We ran r²SCAN, with faces that a learned potential relaxed and DFT didn't on W3B2 (Cmmm) (face: (0 2 1)) and found that its E_form of a 5 nm particle from MLFF-relaxed slabs not re-relaxed in DFT is 0.018 eV per atom. We ran r²SCAN, with faces that a learned potential relaxed and DFT didn't on O3-NaTiO2 and found that its E_form of a 5 nm particle from MLFF-relaxed slabs not re-relaxed in DFT is -2.615 eV per atom. When tetragonal LaRu2Ge2 (I4/mmm, no. 139) (face: (1 0 3)) is calculated with r²SCAN, with faces that a learned potential relaxed and DFT didn't, the E_form of a 5 nm particle from MLFF-relaxed slabs not re-relaxed in DFT is -0.456 eV per atom. When tetragonal KSrTa2O6 (P4/mmm, no. 123) is calculated with r²SCAN+rVV10, with faces that a learned potential relaxed and DFT didn't, the E_form of a 5 nm particle from MLFF-relaxed slabs not re-relaxed in DFT is -2.984 eV per atom.